First-principles data

formula, symmetry, system, measured, method, calculated E_gap [eV]
LaPt₂Ga₂, P4/nmm, -, -, HSEsol, 0.0
C₂₀H₁₇N₃O₃, P1, -, -, CAM-B3LYP, 6.9
SnTi₂Te₃Se₃, P3m1, -, -, rev-vdW-DF2, 0.0
MgHg₅Te₆, R32, -, -, r²SCAN+D3(BJ), 0.0
C₆I₂N₄Se₂, P2₁/c, P = 6 GPa, -, HISS+SOC, 0.0
MgSc3O, Cmmm, -, -, revTPSS, 0.0
C₁₈H₁₀Cl₂As₂O₄, P2₁/c, -, -, HSE06+D3(BJ), 0.0
Cs₂NaLaF₆, I4/m, -, -, DD-PBE0, 11.5
Y₂Ni₃RhB₄C₂, C222, -, -, GGA-PBEsol, 0.0
Hg₂Cd₂S₃Te, Cm, -, -, HSE, 0.4
aluminium titanate (Al₂TiO₅), Pnnm, P = 10 GPa, -, DD-PBE0, 6.7
Na₆H₂ClF₃, Cm, -, -, r²SCAN-L, 4.0
TiMoTaC₃, P3m1, P = 4 GPa, -, vdW-DF3-opt2, 0.0
ordered Mn₃Si₁.₅Ge₀.₅, R3m, -, -, r²SCAN, 0.0
Ba₃Mn₂S₆, I4/mmm, antiferromagnetic order between adjacent (100) planes, -, r²SCAN, 0.0
LiScPb2O6, R3, on the lattice of LiTiPb2O6, -, HSE, 2.2
CuFeCoSnGe, Pmma, spins parallel, -, HSE, 0.0
InGaAl₅Sb₇, R3m, -, -, DD-r²SCANH, 1.1
Zr3PdSi3, C2/m, +4.5% biaxial strain in the (001) plane, -, N12, 0.0
W₂MoCrN₄, P6̄m2, -, -, HSE, 0.0
SrCa3Ir2Ag2N2, Fmmm, -, -, HSE12s, 0.0
CsScS2, P63/mmc, at 1.5 GPa, -, DD-RSH-CAM, 3.2
TiRu6Si5, Cmmm, -0.5% uniaxial strain along [010], -, HSE, 0.0
Fe₅Pb, P3̄m1, moments aligned ferromagnetically, -, GGA-PBEsol, 0.0
Mg₂LaTaO₆, R3̄, P = 7.5 GPa, -, LDA, 4.3
TeAsI, P21/m, -1.2% biaxial strain in the (100) plane, -, evGW@r²SCAN, 1.4
NbVBr6, Fm-3m, at 3 GPa, -, GGA-PBEsol, 0.0
LiTiPtGa, P-43m, -, -, GGA-PBEsol, 0.0
C₁₁H₁₅CuCl₂N₂O₂, P1, P = 4 GPa, -, mTASK, 0.9
ordered Ge₀.₈Si₀.₂C, R3m, P = 8 GPa, -, HSE, 0.0
MgO, Pm-3m, -, "MgO (rock-salt, Fm-3m): band gap = 8.0 eV (approximate value)", SCAN+rVV10, 3.5
Ca2CuF8, C2/m, +3% biaxial strain in the (010) plane, -, PBEsol+DMFT, 0.0